Simulation summary

| Crystal | Space group | System | Functional | Remark | Result |
|---|---|---|---|---|---|
| tetragonal Sc3In2N5(110) surface | I4/mmm, tetragonal | 9.2 Å slab | PBEsol | doubtful: it includes the strain energy of another functional's geometry | surface energy 1.18 J/m² |
| hexagonal HgZn2S3 | P6_3mc, hexagonal | substitutional In impurity at the Hg site (In_Hg), 1 out of 6 | PBE | - | lattice constant a 3.959 Å; lattice constant c 19.80 Å; mean distance from the doped site to its 4 nearest neighbours 2.517 Å; change in volume per atom 0.879 % |
| hexagonal WMoN2 | P6_3/mmc, hexagonal | neutral interstitial O atom (O_i), supercell size: 32 atoms, reference: pure elements | revPBE | doubtful: it includes the strain energy of another functional's geometry | formation energy 2.99 eV |
| monoclinic AsPTe3 | C2/m, monoclinic | - | optB86b-vdW | - | calculated smallest direct gap 0.492 eV |
| monoclinic IrPtSi2 | Cm, monoclinic | neutral Ir vacancy defect (Vac_Ir) (site 3 of 3), periodic cell with 32 atoms | PBEsol | - | mean outward shift of the defect site's first shell of neighbours -0.052 Å; largest shift of a host atom 0.162 Å |
| HfTi2N3 | P-3m1 | - | MACE-MPA-0 (machine-learned potential) | without LO-TO splitting | highest zone-center phonon 510 cm⁻¹ |
| Ni7Ag | Fm-3m | - | PBEsol | - | density of states within about 0.4 eV of the Fermi level 1.551 states/eV per atom; spin polarisation near the Fermi level -58.42 %; largest spin moment on one atom 0.590 μB |
| body-centered cubic V | - | - | LAK | - | density of states within about 0.4 eV of the Fermi level 1.537 states/eV per atom |
| orthorhombic NbWMoC3 | Amm2, orthorhombic | - | PBE | - | formation energy -0.20 eV per atom |
| cubic InBTeF4 | F-43m, cubic | substitutional As impurity at the Te site (As_Te), 1 out of 4 | PBE | doubtful: the average over energy may be far from the value at the Fermi level itself, and can even change the other way | density of states within about 0.4 eV of the Fermi level 0.272 states/eV per atom |
| Li2HfO3 | C2/m | (100) surface, 14.0 Å film | PBEsol | - | electron affinity 2.01 eV |
| Ru9Hg3B2C | P-3m1 | - | PBE | - | volume 14.1 Å³ per atom |
| tetragonal Ga3AsSb2 | I-4m2, tetragonal | neutral As-on-Sb antisite defect (As_Sb), periodic cell with 30 atoms | PBEsol | - | mean outward shift of the defect site's first shell of neighbours -0.137 Å; largest shift of a host atom 0.150 Å |
| rhombohedral In2GaAl2P5(11-20) surface | R3m, rhombohedral | 4.0 Å slab | HSE06+D3(BJ) | - | calculated band gap 2.79 eV |
| Pb6S3SeTe2 | C2/m | (100) surface, 19.8 Å film | PBE | - | ionization energy 4.58 eV |
| monoclinic PtSeTe(010) surface | Cm, monoclinic | 5.9 Å slab | r2SCAN | doubtful: it includes the strain energy of another functional's geometry | surface energy 0.80 J/m² |